{"formula": "CsSrCaO6Br", "sg": "R3", "xc": "r2SCAN-L", "remark": "doubtful: it includes the strain energy of another functional's geometry", "heat of formation [eV atom⁻¹]": -1.32}
{"formula": "tetragonal Al3NiMn2", "sg": "P4/mmm, no. 123", "xc": "LDA", "density of states within about 0.2 eV of the Fermi energy [states/eV per atom]": 0.544, "spin polarization near the Fermi level [%]": -42.62, "maximum atom-resolved spin moment [μ_B]": 1.895}
{"formula": "orthorhombic InIr2B", "sg": "Cmcm, no. 63", "case": "-1% uniaxial strain along [010]", "xc": "PET-OMat-S (machine-learned potential)", "cell volume per atom [Å³ per atom]": 14.0}
{"formula": "tetragonal InAuNi2", "sg": "P4/mmm, no. 123", "xc": "PBEsol+DMFT", "calculated energy band gap [eV]": 0.00}
{"formula": "orthorhombic AlIn2BP4", "sg": "Amm2, no. 38", "xc": "HSE06", "calculated energy band gap [eV]": 1.04}
{"formula": "alpha-NaFeO2", "sg": "R-3m", "experiment": "NaFeO2 (β, Pna21): ordered moment = 4.2 μB (for Fe, 290 K)", "xc": "PBEsol", "remark": "not the ground state; doubtful: the run may have ended in a false, metastable or unconverged electronic or spin state", "density of states within about 0.2 eV of the Fermi energy [states/eV per atom]": 0.690, "average Fermi velocity [10⁵ m/s]": 1.314, "spin polarization near the Fermi level [%]": 1.50, "maximum atom-resolved spin moment [μ_B]": 3.867}
{"formula": "orthorhombic Ru2CuAg3", "sg": "Amm2, no. 38", "xc": "OFR2", "net spin moment [Bohr magnetons per atom]": 0.13}
{"formula": "C2H4O2SSe", "sg": "Pc", "xc": "HSE06+D3", "shortest O nearest-neighbour distance [Å]": 1.432, "longest O bond length in the first coordination shell [Å]": 1.432}
{"formula": "hexagonal indium selenobromide", "sg": "P6_3mc, no. 186", "xc": "PET-OMat-S+D3(BJ) (machine-learned potential)", "cell volume per atom [Å³ per atom]": 28.2}
{"formula": "super-tetragonal bismuth iron oxide", "case": "-1.5% uniaxial strain along [100]", "experiment": "unstrained BiFeO3 (R3c): density = 8.37 g/cm³", "xc": "r2SCAN+rVV10", "c [Å]": 4.728, "calculated density [g/cm³]": 8.051, "mean NN distance [Å]": 1.981, "shortest Fe nearest-neighbour distance [Å]": 1.835, "longest Fe bond length in the first coordination shell [Å]": 1.979, "mean transverse normal strain [%]": 0.602}
{"formula": "RuCo2IrRh2Al6", "sg": "Pmm2", "case": "Pmm2 order with 33% unlike pairs", "xc": "PBEsol", "density of states within about 0.4 eV of the Fermi energy [states/eV per atom]": 0.301}
{"formula": "tetragonal CrSrF4", "sg": "I4/mcm, no. 140", "case": "spins alternating (101) planes", "xc": "PBEsol+U", "net spin moment [Bohr magnetons per atom]": 0.00}
{"formula": "monoclinic C2H6Zn", "sg": "P2_1/c, no. 14", "case": "at 2 GPa", "xc": "M06-SX", "calculated direct band gap [eV]": 5.886}
{"formula": "tetragonal BiAu5Ba2Sb2", "sg": "P-4m2, no. 115", "xc": "HSE06", "density of states within about 0.2 eV of the Fermi energy [states/eV per atom]": 0.259}
{"formula": "rhombohedral Pb2CGe", "sg": "R3m, no. 160", "xc": "PBEsol", "calculated energy band gap [eV]": 0.00}
{"formula": "L12 Pd3Cr", "case": "+0.8% biaxial strain in the (001) plane", "xc": "r2SCAN", "net spin moment [Bohr magnetons per atom]": 0.00}
{"formula": "cubic Laves phase lanthanum dialuminide", "sg": "Fd-3m, no. 227", "xc": "PBEsol", "cell volume per atom [Å³ per atom]": 21.8}
{"formula": "triclinic C32H30O8S2", "sg": "P-1, no. 2", "case": "at 1 GPa", "xc": "PET-OMAD-S+D3(BJ) (machine-learned potential)", "lowest zone-centre optic mode frequency (negative when imaginary) [cm-1]": 17.58}
{"formula": "trigonal SnZrPtSe6", "sg": "P312, no. 149", "xc": "PBEsol0", "calculated direct band gap [eV]": 2.100}
{"formula": "monoclinic TaBiSr2O6", "sg": "C2/m, no. 12", "xc": "SCAN", "calculated direct band gap [eV]": 2.775}
{"formula": "tetragonal Al4NiPtRu2", "sg": "P4mm, no. 99", "case": "on the lattice of Ru2CoNiAl4", "xc": "r2SCAN+rVV10", "density of states within about 0.2 eV of the Fermi energy [states/eV per atom]": 0.345}
{"formula": "rhombohedral CuCo3Nb2", "sg": "R-3m, no. 166", "xc": "LDA", "density of states within about 0.2 eV of the Fermi energy [states/eV per atom]": 1.371}
{"formula": "monoclinic In2Cu4Au3", "sg": "C2/m, no. 12", "xc": "r2SCAN", "density of states within about 0.2 eV of the Fermi energy [states/eV per atom]": 0.276}
{"formula": "orthorhombic Ni5Pt6Mn", "sg": "Immm, no. 71", "xc": "PBEsol+DMFT", "maximum long-time d-shell magnetic moment in the paramagnetic phase [μ_B]": 3.801, "largest equal-time local magnetic moment of any d shell [μ_B]": 3.934}